First-principles data

Experiment gives AlAs (F-43m) at ambient pressure a density of 3.7 g/cm³. DFT (PBEsol) predicts that NiAs-type aluminum arsenide (space group P63/mmc) (under an applied pressure of 4 GPa) has a lattice parameter along the a axis of 3.685 Å, a cell length c of 5.899 Å, a theoretical density of 4.878 g/cm³, a mean nearest-neighbour (NN) spacing of 2.589 Å and an average nearest-neighbor distance at the 6-coordinate Al site of 2.589 Å. DFT (PBEsol) predicts that GdYPt2Sn2 (space group R3m) has a density of states within about 0.2 eV of the Fermi energy of 1.135 states/eV per atom, an electron spin polarization in an energy window around E_F of -12.23 % and a largest single-site spin moment (m_max) of 6.865 μB. DFT (r2SCAN) gives In5AgTe3 (space group P-62m) (using the Na5AgTe3 cell parameters) a density of states within about 0.2 eV of the Fermi energy of 0.341 states/eV per atom. DFT (PBEsol) predicts that CuPt-ordered InGaAs2 ((0001) in-plane biaxial strain of -2%) has a V/N of 24.7 Å³ per atom.